DFT results

| formula | symmetry | system | method | D(E) averaged from about 0.2 eV below to about 0.2 eV above EF [states/eV per atom] |
|---|---|---|---|---|
| YCuSb₂ | P4/nmm | (100)-oriented surface, 8.5 Å slab | TASK | 0.409 |
| K2IrBr6 | Fm-3m | - | DFT (LDA) | 0.880 |